Simulation summary

When an O atom (bonded to 2 Ga and 1 Zn; 2.77 Å from the defect) at an O vacancy (charge 0; the missing O was bonded to 2 Ga and 1 Zn; nearest metals Ga at 1.5 Å, Ga at 1.7 Å, Zn at 2.0 Å, Zn at 3.5 Å and Ga at 3.6 Å) in amorphous In-Ga-Zn oxide (In:Ga:Zn = 1:1:2) is calculated with r2SCAN (remark: such values missed their lab check; a learned potential made the glass), the ¹⁷O quadrupole coupling constant (C_Q) is 4.91 MHz and the electric-field-gradient (EFG) asymmetry η is 0.23. When an O atom (bonded to 4 In at 2.12 to 2.25 Å) in amorphous oxide of In and Zn in the atomic ratio 5:1 (no defects, quench #6) is calculated with r²SCAN with semicore states (remark: such values missed their lab check; a learned potential made the glass; the sign means little, as η is near 1), the ¹⁷O quadrupole coupling constant (C_Q) is -1.28 MHz. We ran HSE06 on r²SCAN geometries on an O atom (bonded to 3 In and 1 Ga; 3.58 Å from the defect) at interstitial H (charge -1; as H on metal; nearest metals Ga at 1.5 Å, In at 2.0 Å, In at 2.8 Å, Ga at 3.1 Å and In at 3.5 Å) in amorphous In-Ga oxide (In:Ga = 1:1) (remark: such values missed their lab check; a learned potential made the glass; usually not the lowest form at this charge) and found that its ¹⁷O quadrupole coupling constant (C_Q) is 1.90 MHz. We ran r²SCAN with semicore states on an O atom (bonded to 1 In and 2 Ga at 1.86 to 2.11 Å) (the higher in coupling of 2 such) in amorphous In-Ga oxide (In:Ga = 1:5) (defect-free, quenched sample 4) (remark: such values missed their lab check; a learned potential made the glass) and found that its ¹⁷O quadrupole coupling constant (C_Q) is 4.89 MHz.